Task: estimate the DFT-HSE06 result for CdAs2O6 in P-31m.
Answer: calculated direct band gap 4.64 eV and calculated Eg (with SOC) 4.19 eV